Crystal & Space group & Case & Theory & Remark & Result \\
\hline
SiH$_{2}$Cl$_{2}$ on the bare p(2×2)-reconstructed Si(100) surface with buckled dimers & - & coverage 0.85 × 10¹⁴ cm⁻², molecular state & r2SCAN+rVV10 & this method missed its lab check; at best metastable, as a reacted form is lower in r2SCAN+rVV10 & E$_{ads}$ (negative for stable adsorption) -0.47 eV \\
TiSi2 & Fddd & randomly placed interstitial N atoms, 2.9 per 100 lattice sites & GGA-PBEsol & - & atomic RMSD from ideal lattice sites 0.11 Å; largest principal strain against the perfect crystal at equal volume (in any cell, uncertain by up to 2 points) 1.0 %; average number of silicon atoms coordinating an interstitial 2; average number of titanium atoms coordinating an interstitial 1 \\
bare W(110) surface & - & reaction SiH(NMe2)3 → SiH(NMe2)2* + NMe2* (SiH(NMe2)3 = tris(dimethylamino)silane), 1.13 nm² periodic slab, gas held at 10 Pa & transition-state theory on rev-vdW-DF2//r2SCAN+rVV10 & this method missed its lab check on sticking probabilities; with estimated vibrations & common logarithm of the forward reaction rate coefficient (per second, from the adsorbed state) at 250 °C 11.6 \\
bare RuAl(110) surface & - & surface Al atom (bonded to 6 Ru and 3 Al, and to O of the adsorbate; 0.1 Å above the adsorbate-free surface's top heavy atom) beside intact adsorbed SO2, adsorbed at a surface density of 1.00 × 10¹⁴ per cm² & PBEsol ΔSCF on r2SCAN+rVV10 geometries & its lab check passed, but had no case like this; its calibration, in a metal, may not carry over & Fermi-referenced Al 2p3/2 XPS binding energy calibrated to a single measured peak 72.32 eV \\